Computed values

Rh-substituting Mg at the [001] symmetric tilt Σ5 (310) grain boundary in CsCl-type RhAl, 1 solute atom per 0.84 nm² / RPBE (remark: not checked against measurements) / E_seg at the most stable segregation site, relative to a substitutional site in bulk RhAl (negative if bound): -1.57 eV